Within r2SCAN+rVV10, the NiCl<sub>2</sub>(0001) (R-3m)/Pd<sub>3</sub>P<sub>2</sub>S<sub>8</sub>(0001) (P-3m1) interface is found to have a work per unit area to separate the interface into two free surfaces of 0.0932 J m⁻², a minimum atom–atom distance between film and substrate of 3.54 angstrom and an interface dipole potential of 0.0159 eV.

the KF(100) (Fm-3m)/CsPbF<sub>3</sub>(100) (Pm-3m) interface was studied in r2SCAN+rVV10, where its work per unit area to separate the interface into two free surfaces equals 0.298 J m⁻², its minimum atom–atom distance between film and substrate equals 2.61 angstrom and its interface dipole potential equals -0.105 eV.

Within r2SCAN+rVV10, the AlN(10-10) (P6<sub>3</sub>mc)/BN(111)A (F-43m) interface, lattice match 4 is found to have a work per unit area to separate the interface into two free surfaces of 2.26 J m⁻², a minimum atom–atom distance between film and substrate of 1.55 angstrom and an interface dipole potential of 0.892 eV.

Within r2SCAN+rVV10, the PbI<sub>2</sub>(0001) (P6<sub>3</sub>mc) [4H polytype]/WS<sub>2</sub>(0001) (P6<sub>3</sub>/mmc) interface is found to have a work per unit area to separate the interface into two free surfaces of 0.207 J m⁻², a minimum atom–atom distance between film and substrate of 3.66 angstrom and an interface dipole potential of -0.0350 eV.

Within r2SCAN+rVV10, the Al(110) (Fm-3m)/RuB<sub>2</sub>(110) (Pmmn) interface is found to have a work per unit area to separate the interface into two free surfaces of 2.72 J m⁻², a minimum atom–atom distance between film and substrate of 2.32 angstrom and a contact potential V<sub>c</sub> of -1.30 eV.

the AgInSe<sub>2</sub>(110) (I-42d)/Hf<sub>2</sub>N<sub>2</sub>S(01-11) (P-3m1) interface was studied in r2SCAN+rVV10, where its work per unit area to separate the interface into two free surfaces equals 0.649 J m⁻², its minimum atom–atom distance between film and substrate equals 2.20 angstrom and its interface dipole potential equals 0.104 eV.

the HfS<sub>2</sub>(0001) (P-3m1)/CdTe(110) (F-43m) interface was studied in r2SCAN+rVV10, where its work per unit area to separate the interface into two free surfaces equals 0.191 J m⁻², its minimum atom–atom distance between film and substrate equals 3.55 angstrom and its interface dipole potential equals 0.102 eV.

Within r2SCAN+rVV10, the PdCoO<sub>2</sub>(01-12) (R-3m)/HfO<sub>2</sub>(11-1) (P2<sub>1</sub>/c) interface (remark: this method failed a lab check: work of separation) is found to have a work per unit area to separate the interface into two free surfaces of 1.75 J m⁻².

Within r2SCAN+rVV10, the Sr<sub>3</sub>P<sub>4</sub>(100) (Fdd2)/WSe<sub>2</sub>(0001) (P6<sub>3</sub>/mmc) interface is found to have a work per unit area to separate the interface into two free surfaces of 0.167 J m⁻², a minimum atom–atom distance between film and substrate of 3.29 angstrom and an interface dipole potential of -0.00851 eV.

Within r2SCAN+rVV10, the W(100) (Im-3m)/Ni<sub>3</sub>P(100) (I-4) interface, lattice match 2 is found to have a work per unit area to separate the interface into two free surfaces of 5.50 J m⁻², a minimum atom–atom distance between film and substrate of 2.39 angstrom and a contact potential V<sub>c</sub> of -0.253 eV.

Within r2SCAN+rVV10, the Li(100) (Im-3m)/Co<sub>2</sub>Al<sub>9</sub>(001) (P2<sub>1</sub>/c) interface is found to have a work per unit area to separate the interface into two free surfaces of 1.90 J m⁻², a minimum atom–atom distance between film and substrate of 2.65 angstrom and a contact potential V<sub>c</sub> of -1.04 eV.

Within r2SCAN+rVV10, the Bi<sub>2</sub>TeO<sub>6</sub>(010) (Cmce)/BN(110) (F-43m) interface is found to have a work per unit area to separate the interface into two free surfaces of 2.09 J m⁻², a minimum atom–atom distance between film and substrate of 1.46 angstrom and an interface dipole potential of -1.24 eV.

Within r2SCAN+rVV10, 2L 1T′-MoTe<sub>2</sub> (remark: this method failed a lab check: work of separation) is found to have an energy per unit area required to separate the layers of 0.330 J m⁻².

Within r2SCAN+rVV10, the Au(111) (Fm-3m)/BiI<sub>3</sub>(0001) (R-3) interface (remark: this method failed a lab check: work of separation) is found to have a work per unit area to separate the interface into two free surfaces of 0.433 J m⁻².

the TiO2-terminated BaTiO<sub>3</sub>(001)–V(110) interface was studied in r2SCAN+rVV10 (remark: this method failed a lab check: a work of adhesion's change between two substrates), where its reversible work per unit area to separate the interface into two free surfaces equals 3.32 J m⁻², its work of adhesion W<sub>ad</sub> (at most 2γ_metal) equals 3.32 J m⁻² and its equilibrium wetting angle θ<sub>eq</sub> equals 82.3 °.

the TiN(110)–Cr(110) interface was studied in r2SCAN+rVV10, where its reversible work per unit area to separate the interface into two free surfaces equals 3.69 J m⁻², its work of adhesion W<sub>ad</sub> (at most 2γ_metal) equals 3.69 J m⁻², its equilibrium wetting angle θ<sub>eq</sub> equals 79.8 ° and its interface distance d<sub>int</sub> equals 1.91 angstrom.

Within r2SCAN+rVV10, Fm-3m NdSb(100) on P42/mnm MgTa2O6(100) (remark: this method failed a lab check: work of separation) is found to have a work per unit area to separate the interface into two free surfaces of 1.17 J m⁻².

Within r2SCAN+rVV10, the SiO<sub>2</sub>(001) (I-42d)/ThO<sub>2</sub>(111) (Fm-3m) interface is found to have a work per unit area to separate the interface into two free surfaces of 2.38 J m⁻², a minimum atom–atom distance between film and substrate of 1.63 angstrom and an interface dipole potential of 2.88 eV.

Within r2SCAN+rVV10, the Ar(110) (Fm-3m)/Bi<sub>2</sub>SiO<sub>5</sub>(100) (Cmc2<sub>1</sub>) interface is found to have a work per unit area to separate the interface into two free surfaces of 0.101 J m⁻², a minimum atom–atom distance between film and substrate of 3.19 angstrom and an interface dipole potential of -0.141 eV.

Within r2SCAN+rVV10, the SrF<sub>2</sub>(110) (Fm-3m)/HfZrO<sub>4</sub>(101) (P-1) [baddeleyite (-101)] interface is found to have a work per unit area to separate the interface into two free surfaces of 1.15 J m⁻², a minimum atom–atom distance between film and substrate of 2.10 angstrom and an interface dipole potential of -2.15 eV.

Pm-3n Mo3Si(100) on Fm-3m SrS(100) was studied in r2SCAN+rVV10 (remark: this method failed a lab check: work of separation), where its work per unit area to separate the interface into two free surfaces equals 0.978 J m⁻².

the KBr(100) (Fm-3m)/CaO(100) (Fm-3m) interface was studied in r2SCAN+rVV10, where its work per unit area to separate the interface into two free surfaces equals 0.260 J m⁻², its minimum atom–atom distance between film and substrate equals 3.23 angstrom and its interface dipole potential equals 0.199 eV.

the Ba<sub>3</sub>As<sub>2</sub>O<sub>8</sub>(0001) (R-3m)/SnNb<sub>2</sub>O<sub>6</sub>(100) (C2/c) interface was studied in r2SCAN+rVV10, where its work per unit area to separate the interface into two free surfaces equals 0.595 J m⁻², its minimum atom–atom distance between film and substrate equals 2.15 angstrom and its interface dipole potential equals -1.38 eV.

the W(100) (Im-3m)/BaZrO<sub>3</sub>(100) (Pm-3m) interface was studied in r2SCAN+rVV10 (remark: this method failed a lab check: work of separation), where its work per unit area to separate the interface into two free surfaces equals 2.55 J m⁻².